Task: estimate the r2SCAN with semicore states result for an In atom (bonded to 6 O at 2.06 to 2.26 Å) in amorphous InGaZnO4 with a low mass density of 5.53 g cm⁻³ (no defects, quench #3) (remark: such values missed their lab check, which had only other elements; a learned potential made the glass).
Answer: quadrupole coupling C_Q of ¹¹⁵In 181 MHz